Simulation summary

We ran DFT-r2SCAN on Ag4MgNiPd3 in #44 (remark: doubtful: the cells may be in different spin or electronic states, so their differences needn't come from the stated change) and found that its excess enthalpy over a mechanical mixture of I4/mmm MgPd4Ag4 and I4/mmm MgNi4Ag4 is 17.2 meV atom⁻¹.